Calculated properties

crystal & symmetry & method & remark & formation enthalpy [eV atom⁻¹] \\
\hline
Al3PtRu2 & Cmmm, orthorhombic & HSE06 & doubtful: it includes the strain energy of another functional's geometry & -1.10 \\
Al3LaPdPt3 & P2/m, monoclinic & r²SCAN & - & -1.09 \\
BaSrNi4Zn6 & Amm2 & SevenNet-l3i5 (machine-learned potential) & - & -0.27 \\
NaHgSe & C2/m & PET-OMat-S (machine-learned potential) & - & -0.60 \\
NiV5 & Cmmm, orthorhombic & PET-OMat-S (machine-learned potential) & - & -0.07 \\
Hf2N3Sc & P-3m1, trigonal & r2SCAN-L & doubtful: it includes the strain energy of another functional's geometry & -2.01 \\
BiSb5Se6Te3 & Cm, monoclinic & rMS-RPBEl & doubtful: it includes the strain energy of another functional's geometry & -0.14 \\
Ga2Mo2Ti & P4/mbm, tetragonal & HSE06 & doubtful: it includes the strain energy of another functional's geometry & -0.28 \\
HfIrSn & F-43m, cubic & vdW-DF-cx & doubtful: it includes the strain energy of another functional's geometry & -0.71 \\
CGa2Mo2 & P6_3/mmc, hexagonal & HSE06 & - & -0.19 \\
Ge4IrPd2Pt & Pm, monoclinic & PBEsol & - & -0.49 \\
BiK2Na & P6_3/mmc, hexagonal & r²SCAN & - & -0.53 \\